DFT results

At the HSE06 hybrid DFT level, MgMnTeO6 [P312, trigonal] shows an E_f of -1.64 eV/atom.